At the one-shot HSE06 on r²SCAN+rVV10 orbitals and geometries level, a free-standing (011) slab of polar orthorhombic (Pca21) HfO2 with 12 cation layers (polar axis ∥ c, adsorbate-free) (remark: this method missed its lab check; it may have no barrier to the lower form; only metastable; the k-mesh can miss a band edge) shows a bulk-referenced ionization potential of the positively polarized surface of 5.95 eV and an IE from the bulk valence band edge (P⁻ face) of 8.98 eV. According to HSE06 on r²SCAN+rVV10 geometries, a free-standing (100) film of 6 cation layers cut from monoclinic (P21/c) ZrO2 (at -1.5% biaxial strain, bare) (remark: not checked against measurements; the k-mesh can miss a band edge) has an ionisation energy I (mean of top and bottom faces) of 8.25 eV, an electron affinity χ (two-surface average) of 3.10 eV and a calculated VBM–CBM gap (counting any surface states) of 5.15 eV. At the HSE06 on r²SCAN+rVV10 geometries level, a slab model of the monoclinic Hf0.5Zr0.5O2 (001) surface (P21/c, free-standing, 6 cation layers) (alternating Hf/Zr planes, under +1.5% in-plane biaxial strain, no adsorbates) (remark: this method missed its lab check; the k-mesh can miss a band edge) shows an ionisation energy from the bulk band edge (face with the higher vacuum level) of 8.32 eV and an ionisation energy from the bulk band edge (face with the lower vacuum level) of 8.24 eV.